Simulation summary

hcp Ru asymmetric 22° GB (10 -9 -1 7)/(5 -11 6 7) with interstitial C, 101 sites prescreened with a machine-learned potential, this one at rank 85 from the most stable, 0.84 solute atoms per square nanometre / r²SCAN + Landauer transport (remark: this method missed its lab check on pure metals' clean boundaries) / excess specific resistance relative to the clean boundary: 0.047 fΩ m² / area-normalized resistance: 0.709 fΩ m² / R̄ (incident from (10 -9 -1 7) grain): 52.4 % / R̄ (incident from (5 -11 6 7) grain): 53.5 % / G/A (Landauer): 0.7473 ×10¹⁵ S/m²
Ti at the Σ9 (221)[1-10] symmetric tilt grain boundary in fcc Rh, substituting for Rh, 2.31 solute atoms per nm² / PBEsol + Landauer transport (remark: the same calculation in r2SCAN missed its lab check on pure metals' clean boundaries; may not be converged) / excess specific resistance relative to the clean boundary: 0.116 fΩ m² / area-normalized resistance: 0.523 fΩ m² / ⟨R⟩, average electron reflection probability: 54.0 % / G/A (Landauer): 1.032 ×10¹⁵ S/m²
carbon impurity at a Σ13 (431)/[-111] symmetric tilt grain boundary in face-centered cubic copper, interstitial, 3.07 solute atoms/nm² / r²SCAN + Landauer transport (remark: this method missed its lab check on pure metals' clean boundaries; the solute changed the boundary's structure; may not be converged) / excess specific resistance relative to the clean boundary: 0.39 fΩ m² / area-normalized resistance: 0.532 fΩ m² / ⟨R⟩, average electron reflection probability: 38.1 % / G/A (Landauer): 0.7158 ×10¹⁵ S/m²
Al-doped Σ7 (321)[-111] symmetric tilt grain boundary of bcc Mo, sitting substitutionally on Mo positions, solute excess counted as 2.69 solute atoms per nm² / r²SCAN + Landauer transport (remark: this method missed its lab check on pure metals' clean boundaries; may not be converged) / excess specific resistance relative to the clean boundary: 0.308 fΩ m² / area-normalized resistance: 1.07 fΩ m² / ⟨R⟩, average electron reflection probability: 56.1 % / G/A (Landauer): 0.5222 ×10¹⁵ S/m²
symmetric Σ5 [001] tilt grain boundary on the (310) plane of CsCl-type NiAl containing Mn in place of Ni, solute concentration per unit boundary area: 3.86 nm⁻² / PBEsol + Landauer transport (remark: the same calculation in r2SCAN missed its lab check on pure metals' clean boundaries; what a magnetic solute adds depends strongly on the functional; may not be converged) / excess specific resistance relative to the clean boundary: 0.262 fΩ m² / area-normalized resistance: 0.818 fΩ m² / ⟨R⟩, average electron reflection probability: 45.2 % / G/A (Landauer): 0.5517 ×10¹⁵ S/m²